Computed values

Within PBEsol, InGaAlBSb4 (space group #6) is found to have an empirical Vickers hardness estimate of 4.492 GPa, a polycrystalline longitudinal sound velocity of 4.191 km/s, a S-wave velocity of the polycrystalline material of 2.344 km/s and a θD from the mean sound velocity of 258.3 K.
Pb5CdS6 (space group #12) was studied in PET-OMAD-S (machine-learned potential) (remark: without LO-TO splitting), where its highest Γ-point phonon frequency equals 237 cm-1.
Ba2YK5S6 (space group #12) was studied in HSE06, where its calculated band gap equals 2.16 eV.
Within r2SCAN, HAlO2 (space group #160) is found to have a calculated band gap of 6.74 eV.
InPS (space group #11) was studied in PET-OMAD-S (machine-learned potential), where its K0 equals 64 GPa.
RbGaPH (space group #186) was studied in r2SCAN, where its static dielectric constant ε0 equals 8.7.
ScPdSn (space group #216) was studied in PBEsol, where its lowest zone-centre optic mode frequency (negative when imaginary) equals 153.9 cm-1, its total EPC strength λ equals 0.438 and its average distance an electron travels between collisions at 300 K equals 4.398 nm.
As measured, unstrained TiN (rock-salt (B1), Fm-3m) has a band gap of 0 eV (a metal, no gap). Within HSE06, TiN ((111) in-plane biaxial strain of +2.4%) is found to have a calculated band gap of 0.00 eV.